Calculated properties

[r²SCAN] MgH2CdO2Cl2 (P3m1): lowest optical phonon frequency at Γ (imaginary shown as negative) = 38.81 cm^-1
[r²SCAN] MoAl (Pmma): lowest optical phonon frequency at Γ (imaginary shown as negative) = 25.03 cm^-1
[PET-MAD-S 1.6 (machine-learned potential)] GeSn6C (P3m1), under biaxial strain of +1.2% in the (0001) plane: lowest optical phonon frequency at Γ (imaginary shown as negative) = 27.38 cm^-1
[r2SCAN+D3(BJ)-ATM] chalcopyrite magnesium silicon arsenide, under an applied pressure of 0.5 GPa: lowest optical phonon frequency at Γ (imaginary shown as negative) = 83.46 cm^-1, mean clamped-ion dielectric constant = 8.631, static refractive index n(0) averaged over directions = 2.938